Simulation summary

Ga substituting for one Co atom at a depth of 0.1 Å in Co/Si-terminated CoSi(100)
functional: BEEF-vdW on rescaled rev-vdW-DF2 geometries
remark: the same calculation in rev-vdW-DF2 missed its lab check on pure metals; the clean slab may be magnetic
substitution energy (Ga taken from gaseous GaH3 minus 3/2 H2, Co returned to ferromagnetic solid Co): -1.00 eV